Simulation summary

compound & space group & system & method & remark & result \\
\hline
Ge$_{3}$SSe$_{2}$Sn$_{2}$Te$_{2}$ & Cm, #8 & - & LDA & doubtful: it includes the strain energy of another functional's geometry & energy of formation -0.22 eV per atom \\
CO$_{3}$Rb & R-3c, #167 & -2.4% isotropic strain within the (11-20) plane & r2SCAN+SOC & - & theoretical band gap 0.00 eV \\
Co$_{3}$GaSc$_{2}$ & R-3m, #166 & - & LDA & - & density of states within about 0.2 eV of the Fermi level 1.126 states/eV per atom \\
Cd3HgSb4As4 & R3m & - & LDA (VWN) & - & density of states within about 0.4 eV of the Fermi level 0.390 states/eV per atom \\
chalcopyrite As$_{2}$MgSi & I-42d, #122 & -2% isotropic strain within the (110) plane & PET-OMat-S+D3(BJ) (machine-learned potential) & - & volume 22.7 Å³ per atom \\
FeIn$_{2}$Si & P6$_{3}$/mmc, #194 & - & HSE06 & doubtful: it relaxed to a cell whose proportions differ from the given one's by over 8% & volume 20.4 Å³ per atom \\
HfPt$_{2}$S$_{8}$Zr & C2/m, #12 & - & rVV10 & - & shear modulus (Hill average) 29.56 GPa; Young's modulus (Hill average) 72.87 GPa; highest zone-centre vibration of the computed cell 327.1 cm⁻¹; energy of mixing from HfPtS4 and ZrPtS4 in the P-3m1 structure 0.179 meV/atom; Poisson's ratio (Hill average) 0.233 \\
Mo3Co & Pm-3n & - & MACE-MPA-0 (machine-learned potential) & without LO-TO splitting & top optical phonon 241 cm⁻¹ \\
GeNbRu$_{2}$ & Fm-3m, #225 & - & MACE-MPA-0 (machine-learned potential) & - & volume 14.7 Å³ per atom \\
Ag$_{2}$In$_{2}$SeTe$_{3}$ & C2, #5 & - & HSEsol & - & hole mass (harmonic mean over directions) 0.188 m_e; shear modulus (Hill average) 15.81 GPa; Young's modulus (Hill average) 42.72 GPa; Poisson's ratio (Hill average) 0.351; longitudinal speed of sound in a polycrystal 3.384 km/s; transverse speed of sound in a polycrystal 1.622 km/s \\
Al$_{2}$In$_{2}$S$_{2}$SeTe & Pm, #6 & - & PBEsol & - & mean electron mass 0.33 electron masses \\
La3PS2 & Immm & on the lattice of Y3PS2 & PBEsol & without LO-TO splitting & top optical phonon 346 cm⁻¹ \\